DFT results

ordered MoSe0.5Te1.5 (P3m1), -1.5% biaxial strain in the (0001) plane
functional: DFT (PBE)
directionally averaged hole effective mass (harmonic mean): 1.800 mₑ

ordered Ga0.2Al0.8Sb (R3m), -0.75% biaxial strain in the (0001) plane
functional: DFT-LDA
directionally averaged hole effective mass (harmonic mean): 0.149 mₑ
elastic strain energy: 1.254 meV/atom
average in-plane stress (σxx + σyy)/2 (tensile > 0): -0.962 GPa